RPBE gives one adsorbed Re atom on an Mo(110) substrate (not reacted with the substrate) (remark: the same calculation in r2SCAN+rVV10 missed its lab check) an adatom binding energy E_b, free-atom reference (positive = bound) of 5.87 eV.
r2SCAN on r2SCAN+rVV10 geometries predicts that a C atom (in C12H33HfN4; bonded to 3 H and N; one of 4 alike) of reacted Hf(NEtMe)4 (turned into C12H33HfN4 (with H from the slab, on O)) on a-HfO2 functionalized with OH at 6.7 groups/nm² (at a coverage of 0.42/nm²) (remark: one small patch, and a learned potential made the glass; other products may be lower) has a Q_Bader of C (ground state) of 0.39 e, a Bader charge of C with the core hole (hole charge included) of -0.77 e, an adsorbate Bader electron gain in the core-hole state (overstates charge transfer) of 0.09 and a max–min spread in initial-state C 1s chemical shifts among like atoms of 0.47 eV.
LDA gives a GaSe-type In2SeTe homobilayer with Te-terminated inner faces, Se-terminated outer faces and In pairs mid-layer, sliding from the AbbA BccB to the AbbA CaaC stacking (stacking listed bottom to top, anions in uppercase) (remark: not checked against measurements) a unit-cell parameter frozen at the single-layer value of 4.097 angstrom, a change in the potential step ΔV = V(vacuum above) − V(vacuum below) of 91.9 mV, a magnitude of ΔP_2D/2 on switching (out-of-plane dipole per unit area) of 0.407 pC/m, a sliding barrier ΔE of 25.04 meV per unit cell, an activation energy per unit area for layer sliding of 1.723 meV Å⁻² and a peak shear stress between the layers of 373 MPa.
RPBE on r2SCAN geometries gives tungsten diffusing by the vacancy mechanism in hexagonal molybdenum phosphide (MoP) (P-6m2, hexagonal) (on the Mo sublattice, in a pair with one Mo vacancy) (remark: not checked against measurements; a structure wasn't relaxed in its final electronic state; activation energies built on it missed their lab check) a migration barrier within the (001) plane of 4.21 eV, an upper-bound activation energy for migration in three dimensions of 5.30 eV and a highest transition-state energy among the impurity hops, referenced to the ground-state impurity–vacancy complex of 4.21 eV.
r2SCAN+rVV10 gives the reaction O-H* + AlBr3 → O-AlBr2* + HBr (first ligand exchange) on hydroxyl-covered α-Al2O3(0001) surface bearing 15.3 bridging OH groups nm⁻² (1.37 nm² slab cell) (remark: not checked against measurements) an E_rxn at the most stable site found (separated products vs. separated reactants) of -1.86 eV.
ωB97M-V/SMD//B3LYP-D4 gives TS2 of the aqueous SiH2(OH)-GeH3 + H2O reaction assisted by H3PO4 (Si–Ge cleavage, cluster model of SiGe) (3 further explicit waters, etchant at 1 mol/L, direct path with no adduct; at this point: H transfer) a q_IAO(central Si) of 1.39 e and a charge of the departing Ge atom in the intrinsic atomic orbital basis of -0.18 e.
RPBE on rescaled r2SCAN geometries gives the V_C–N complex in hexagonal vanadium aluminum carbide (V2AlC) (P63/mmc, hexagonal) (N neighboring 6 V, incl. C vacancy formation, μ_N from N2(g), μ_C from pure C) (remark: not checked against measurements) an energy of solution ΔE_sol (ZPE not included) of -0.70 eV and a heat of solution with the ZPE correction calculated in r2SCAN of -0.66 eV.
r2SCAN molecular dynamics predicts that the recoil ejection of Si from the surface of SiO2(101) (α-cristobalite) with a surface F density of 4.9 nm⁻² (individual trajectory of silicon recoiling perpendicularly outward from 2.44 Å below the slab's highest atom, initial kinetic energy 32.23 eV, 4 Si–O bonds to the surface, 0 K, 1.63 nm² cell) has an elevation of Si relative to its starting height at an elapsed time of 34.25 fs of 3.56 angstrom, an elevation of Si relative to its starting height at an elapsed time of 42.48 fs of 4.08 angstrom, an elevation of Si relative to its starting height at an elapsed time of 50.21 fs of 4.51 angstrom, an elevation of Si relative to its starting height at an elapsed time of 60.47 fs of 5.03 angstrom and an elevation of Si relative to its starting height at an elapsed time of 71.51 fs of 5.55 angstrom.
r2SCAN molecular dynamics predicts that the recoil ejection of I from the surface of Si(111), with one H on each top Si atom, then modified (H replaced by I: 7.8 per nm²) (kick along the outward normal to the I atom, which has 1 I-Si bond to the surface and is outermost, 1.15 nm² cell at 0 K) (remark: this method missed its lab check on differences between elements' cohesive energies; from the kinematics of one elastic head-on hit from behind, so not a sputtering threshold) has a lowest helium-ion bombardment energy capable of producing the threshold recoil of 26.8 eV, a lowest neon-ion bombardment energy capable of producing the threshold recoil of 6.72 eV, a lowest argon-ion bombardment energy capable of producing the threshold recoil of 4.37 eV, a lowest krypton-ion bombardment energy capable of producing the threshold recoil of 3.32 eV, a lowest xenon-ion bombardment energy capable of producing the threshold recoil of 3.18 eV and an electron energy E_e required to produce the threshold recoil in a head-on elastic collision of 159 keV.
HSE06-D3//r2SCAN+rVV10 predicts that Sn(NMe2)4 adsorbed on hydroxylated bixbyite In2O3(111), with 3.4 bridging OH per nm² (coverage 0.56 × 10¹⁴ cm⁻², molecular state) (remark: not checked against measurements; a bond of the surface opens) has an adsorption energy (negative if bound) of -2.13 eV.
LAK on r2SCAN geometries predicts that a Zn atom (bonded to 5 O at 1.97 to 2.33 Å) in amorphous Ga-Zn oxide (Ga:Zn = 1:5) (defect-free, quenched sample 6) (remark: such values missed their lab check; a learned potential made the glass) has a ⁶⁷Zn quadrupole coupling constant (C_Q) of 25.4 MHz.
r2SCAN+rVV10 on rev-vdW-DF2 geometries gives an ordered monolayer of the carboxylic acid C19H38O2 (R-COOH → RCOO* + ½ H2, R = octadecyl) on bare tetragonal W2N(001), of the β-Mo2N type (areal density 5.46 nm⁻², 1-molecule supercell) (remark: this kind of calculation missed its lab check; such changes were mostly too negative) a coating-induced work function change of -1.51 eV.